DFT results

GGA-PBEsol run on Pt2MgCoO4 (P2/m) finished: net magnetization = 0.03 μB/atom
r²SCAN run on rhodochrosite (MnCO₃), under uniaxial strain of +1% in the [112̄0] direction finished: net magnetization = 0.00 μB/atom
PBE+U run on Fe6HgO8 (Fm-3m) finished: net magnetization = 1.47 μB/atom
r²SCAN run on LiZnCrF6 (P-31c) finished: net magnetization = 0.33 μB/atom